Simulation summary

S substituting for Al at the coincidence interface of NiAl(110) with Ru(0001), one solute atom per 0.93 nm², matched at 8:15 surface cells, rotated by 30°, Ru strained by -0.2% and -2.2% | RPBE (remark: the same calculation in r2SCAN missed its lab check; an idealized interface, with no sites tried inside the Ru; the conductor would break within itself first) | Rice-Wang change in cleavage work per impurity atom (negative when embrittling), impurity left on the NiAl side of the cleaved interface: -1.20 eV
gas-phase reaction SiMe4 + HF → SiMe3F + CH4 | ωB97M(2)//PBE0-D3(BJ) (remark: not checked against measurements; the barrier from the reactants' complex may be much higher) | enthalpy of activation at 298 K (one step, relative to separated reactants): 149.5 kJ mol⁻¹
α-PbO2-structured TiO2 with 2 Y_Ti and 1 Mo_Ti substitutions in 8 formula units, lowest-energy configuration found, zero stress, space group P1 | r2SCAN+rVV10 (remark: not checked against measurements; the α-PbO2-type cell is partly reconstructed; the α-PbO2-type cell's phonons weren't tested) | min. lattice const.: 4.702 Å | length of the intermediate cell axis: 5.071 Å | longest unit-cell edge: 5.562 Å | V per formula unit: 33.09 Å3 | maximum atomic offset with respect to the ideal structure: 0.63 Å
EtOH adsorbed on bare rutile TiO2(110), molecularly adsorbed at 0.87 per nm² | r2SCAN+rVV10 | deformation energy of the surface: 0.31 eV | distortion energy of the adsorbate, E_dist,ads: 0.10 eV | adsorbate-slab interaction energy, excluding deformation energies: -1.88 eV | non-local van der Waals contribution to the adsorption energy: -0.33 eV
CH2 + O → CH + OH reaction with all species adsorbed on Mo(111) | optB88-vdW//rev-vdW-DF2 (remark: the same calculation in rev-vdW-DF2 missed its lab check) | energy barrier measured from the isolated adsorbed reactants: 0.79 eV
amorphous In-Ga-Zn-O (In:Ga:Zn = 2:1:1), O atom (bonded to 2 In and 1 Ga at 1.86 to 2.26 Å), quenched structure 7, no defects | r2SCAN with semicore states (remark: such values missed their lab check; a learned potential made the glass) | C_Q(¹⁷O): 5.32 MHz
the gas-phase dissociative ionization e⁻ + AlMe2(NCO) → AlMe(NCO)⁺ + CH3 + 2 e⁻ | B2GP-PLYP-D3(BJ)//ωB97X-D3(BJ) (remark: not checked against measurements) | 0 K thermochemical limit for the reaction: 10.29 eV
the gas-phase dissociative electron attachment e⁻ + HfHF → HfH⁻ + F | ωB97M-V//ωB97X-D3(BJ) (remark: not checked against measurements; spin-contaminated) | 0 K thermochemical limit for the reaction: 6.54 eV
rearranged OH-terminated amorphous InGaZnO4 after adsorption of 5.2 HF/nm², 1.16 nm² surface cell | r2SCAN+rVV10 (remark: a rebuilt layer, which a real surface needn't reach; from a provisional projection; one patch of a glass that a learned potential made) | mean ICOHP of the intact Zn–O back bonds before modification, for surface Zn bonded to 2 F of the added atoms: -1.70 eV | back-bond strength as mean ICOHP after modification, intact Zn–O bonds of surface Zn bonded to 2 added F: -1.60 eV
amorphous HfO2 with 6.7 OH per nm², then modified (OH replaced by F: 0.8 per nm²), recoil ejection of HfF from the surface, COM kick to HfF along the outward normal, E_recoil = 15.4 eV, 6 Hf-O bonds to slab, group's Hf at depth 1.67 Å from topmost atom, A_cell = 1.19 nm², T = 0 K, one run | r2SCAN molecular dynamics (remark: may be off, as the trajectory didn't conserve energy well; the fragment may still share charge with the slab where its flight was stopped; a learned potential made the glass) | restoring force on the HfF group at t = 13.3 fs: 5.71 eV/Å | restoring force on the HfF group at t = 28.3 fs: 5.44 eV/Å | restoring force on the HfF group at t = 44.8 fs: 4.57 eV/Å | restoring force on the HfF group at t = 64.3 fs: -1.31 eV/Å | restoring force on the HfF group at t = 82.3 fs: 6.30 eV/Å | restoring force on the HfF group at t = 107.8 fs: 3.16 eV/Å
the reaction BBB* → B2* + B* on Co/Si-terminated CoSi(100) | harmonic transition-state theory on r2SCAN+rVV10//rev-vdW-DF2 (remark: the same calculation in rev-vdW-DF2 missed its lab check on barriers; the surface itself rearranges; an adsorbed atom has sunk below the surface; the saddle has no imaginary mode on a rigid slab; the slab's lower magnetic state isn't used) | log₁₀ of the forward rate constant kf (s⁻¹) at 200 °C: 2.0 | log₁₀ of the forward rate constant kf (s⁻¹) at 300 °C: 4.0 | log₁₀ of the forward rate constant kf (s⁻¹) at 400 °C: 5.3
a free-standing (10-10) film of 6 cation layers cut from wurtzite (P63mc) ZnO, 2×1 cell, with 2 NH3 taken up on each face per 34 Å² cell | PBEsol on r2SCAN+rVV10 geometries (remark: not checked against measurements) | surface energy σ (mean of both faces, relative to the crystal and free NH3 at 0 K): 0.01 J/m^2 | total energy referenced to the bulk P63mc wurtzite crystal and isolated NH3 molecules (T = 0 K): 2.1 meV per cation | reaction energy per NH3 taken up by the bare film (negative if exothermic): -1.036 eV
amorphous SiO2 with 4.1 OH per nm², F atom (in a molecule with no bond to the surface; bonded to C; one of 3 alike) of intact adsorbed CF3COOH, coverage 0.69 per nm² | PBEsol ΔSCF on r2SCAN+rVV10 geometries (remark: not checked against measurements; one small patch, and a learned potential made the glass; the surface is metastable, as it has a lower form) | ΔEB(F 1s) relative to C-bonded F in CF3COOH gas: -0.84 eV
H at a subsurface interstitial site of the Al/Rh-terminated RhAl(110) surface, energetically most favourable site 2.15–4.3 Å into the slab, at 1.3 H atoms per square nanometre | rev-vdW-DF2 (remark: this method missed its lab check on pure metals) | absorption energy of H relative to ½ H2(g) (negative = exothermic): 1.10 eV | energy relative to the H adatom: 1.56 eV
bixbyite indium oxide (Ia-3), H–O defect pair (H_i–O_i), charge 0, spin 1/2, about C1 symmetry, nucleus: O with 4 In at 2.16 to 2.22 Å, 2.52 Å from the atom with the most spin | r2SCAN on HSE06 geometries (remark: this charge is never the stable one) | eQV_zz/h at the ¹⁷O nucleus: -1.19 MHz | Voronoi spin population of the atom: 0.112 electrons
zinc-blende SiGe (F-43m), vacancy of Ge next to a vacancy of Si, an ordered alloy, charge -3, spin 1/2, about C1 symmetry, nucleus: Si with 3 Ge at 2.41 to 2.51 Å, 5.55 Å from the atom with the most spin | r2SCAN on HSE06 geometries (remark: sensitive to the k-mesh) | Voronoi spin population of the atom: -0.009 electrons
t-Hf0.5Zr0.5O2 (101) slab in vacuum (P42/nmc, 8 cation layers), 4 H2O adsorbed on each side of the slab per 45 Å² cell, Hf and Zr on alternating planes, indexed to a 3.6 × 3.6 × 5.2 Å bulk cell | r2SCAN+rVV10 (remark: not checked against measurements) | avg. cation Bader charge, cation layer no. 1 from surface, avg. of both faces: 2.68 e | avg. cation Bader charge, cation layer no. 2 from surface, avg. of both faces: 2.68 e | avg. cation Bader charge, cation layer no. 3 from surface, avg. of both faces: 2.68 e | avg. cation Bader charge, cation layer no. 4 from surface, avg. of both faces: 2.68 e
the reaction Ni(tmeda)Cl2(g) + 5 SiH2I2(g) → NiSi2(s) + tmeda(g) + 1/2 SiCl4(g) + 5/2 SiI4(g) + 5 H2(g), tmeda: tetramethylethylenediamine | rev-vdW-DF2 (remark: this method missed its lab check, putting depositions too far uphill) | reaction energy without zero-point or thermal corrections: -2.35 eV | reaction free energy at 200 °C with each gas at 1 bar: -3.84 eV | reaction free energy at 300 °C with each gas at 1 bar: -4.10 eV | reaction free energy at 400 °C with each gas at 1 bar: -4.36 eV
CCN* → C2* + N* step on the Si-terminated PtSi(011) slab (axes b < a < c) | rev-vdW-DF2 (remark: not checked against measurements; the surface itself rearranges) | reaction energy at infinite separation of the adsorbed species: 1.91 eV
the gas-phase dissociative ionization e⁻ + tBuCOOH → (CH3)3CCO2⁺ (as loosely held pieces) + H + 2 e⁻, parent molecule: pivalic acid | B2GP-PLYP-D3(BJ)//ωB97X-D3(BJ) (remark: this method's mean absolute error is over its lab check's limit) | 0 K thermochemical limit for the reaction: 10.09 eV
indium gallium oxide (amorphous, 3 In per 1 Ga), Ga atom (bonded to 5 O; 3.46 Å from the defect) at interstitial H (charge -1; as H on metal; nearest metals In at 1.8 Å, In at 2.0 Å, Ga at 3.3 Å, Ga at 3.4 Å and Ga at 3.5 Å) | r²SCAN (remark: such values missed their lab check; a learned potential made the glass; usually not the lowest form at this charge; includes a lasting rearrangement of the glass; the sign means little, as η is near 1) | ⁷¹Ga quadrupole coupling C_Q (eQV_zz/h): -17.9 MHz | EFG asymmetry parameter η: 0.93
gas-phase reaction MoO3 → MoO2 + O | ωB97M-V//PBE0-D3(BJ) (remark: not checked against measurements) | bond dissociation enthalpy, ΔH_298: 556.0 kJ mol⁻¹ | reaction free energy at 298 K and 1 bar: 510 kJ mol⁻¹ | reaction free energy at 500 K and 1 bar: 479 kJ mol⁻¹ | reaction free energy at 700 K and 1 bar: 448 kJ mol⁻¹
the aqueous cleavage of the Si-N bond of SiF3-N(SiH3)2 (a cluster model of silicon nitride) by water (helped by ethylenediamine), 3 further explicit waters, etchant at 1 mol/L, associative path | ωB97M-V/SMD//B3LYP-D4 (remark: this method missed its lab check; ωB97M-V's Si-N barriers are far below those from measured etch rates) | gas-phase electronic contribution to the activation free energy at 25 °C: 118.6 kJ mol⁻¹ | solvation contribution to the Gibbs free energy of activation (implicit solvent, 25 °C): -71.5 kJ mol⁻¹ | ZPE correction to the activation free energy at 25 °C: -8.6 kJ mol⁻¹ | thermal enthalpy contribution to ΔG‡ at 25 °C: -4.3 kJ mol⁻¹ | entropy correction (-TΔS) to the Gibbs activation energy at 25 °C: 12.7 kJ mol⁻¹
GaAs (F-43m), recoiling As atom, bonded to 4 Ga, 144-atom cell at 0 K, kicked about 3° off [110], 33° from pointing at a bonded neighbour, on a line that passes 0.2 Å from the As atom 4.0 Å ahead | r2SCAN molecular dynamics (remark: not checked against measurements) | stored energy E_stored of the relaxed displacement damage from a primary knock-on atom of 27.1 eV: 8.78 eV | stored energy E_stored of the relaxed displacement damage from a primary knock-on atom of 29.7 eV: 7.79 eV